DFT results

Formula & Space group & Functional & Result \\
\hline
monoclinic K$_2$Cr$_5$O$_{10}$ & C2/m, no. 12 & r²SCAN+U & energy of formation -2.19 eV per atom \\
rhombohedral AsF$_3$ & R3m, no. 160 & r²SCAN+D4 & net moment 0.00 μB per atom \\
Th2Ti4H13 & R3 & r2SCAN & volume 8.6 Å³ per atom \\
hexagonal Gd$_2$CuBi$_2$ & P6$_3$mc, no. 186 & r2SCAN & volume 27.1 Å³ per atom \\
monoclinic WP$_2$ & - & r2SCAN & net moment 0.00 μB per atom \\
scheelite-type NaBiW$_2$O$_8$ & I$\bar{4}$, no. 82 & r2SCAN & density 7.61 g/cm³; energy above competing phases -11 meV/atom; cohesive energy 5.66 eV/atom \\
Mn(HCO3)2 & C2/c & r²SCAN+U+rVV10 & energy of formation -1.48 eV per atom \\
tetragonal BiMgTaO$_6$ & P$\bar{4}$2$_1$m, no. 113 & r2SCAN & density 7.79 g/cm³; energy above competing phases 41 meV/atom; cohesive energy 5.47 eV/atom \\